Calculated properties

zinc-blende BN, nearest-neighbor O<sub>N</sub>–Si<sub>B</sub> pair, charge +1, spin 1/2, about Cs symmetry, nucleus: B with 4 N at 1.56 to 1.58 Å, 2.44 Å from the atom with the most spin; PBEsol on HSE06 geometries (remark: this charge is never the stable one); isotropic ¹¹B hyperfine coupling a: 4.46 MHz; axial ¹¹B hyperfine coupling b (A∥ = a + 2b): 0.47 MHz; quadrupole coupling eQVzz/h of ¹¹B: 0.25 MHz; net spin on the atom (in its Voronoi cell): 0.006 electrons